compound & symmetry & system & theory & empty surface states below conduction bottom [eV] & tensile surface stress averaged over directions [N/m] \\
\hline
VP2O7(010) & Fdd2 & O termination above P & r2SCAN+U & 0.50 & 0.8 \\